Computed values

- Hg₂PI in P3m1, No. 156, cell parameters taken from Cd₂PI: DFT (r2SCAN) density of states within about 0.2 eV of the Fermi energy 0.036 states/eV per atom